DFT results

compound & symmetry & system & functional & result \\
\hline
Rh$_{5}$IrWV & Amm2, #38 & - & HSE06 & average volume per atom 13.6 Å3/atom \\
trigonal InNa$_{3}$Cl$_{6}$ (0001) & P$\bar{3}$1c, #163 & 12.4 Å film & LDA & E$_{vac}$ − E$_{VBM}$ 8.54 eV \\
YGaAl2 & P4/mmm & Sn substituting for Al, 1 in 16 & HSE12s & electronic DOS in a window of about ±0.4 eV centered on the Fermi energy 0.311 states/eV per atom \\
ZrTiN & C2/m & (001) surface, 19.7 Å film & PBEsol & γ$_{surf}$ 2.08 J/m2 \\